DFT results

- HfO₂(010) [Pbca]/tetragonal KrF₂(101) heterojunction: r²SCAN+rVV10 with HSE06 band edges ΔEv (HfO₂ relative to KrF₂) 0.67 eV, ΔEc (HfO₂ relative to KrF₂) 2.03 eV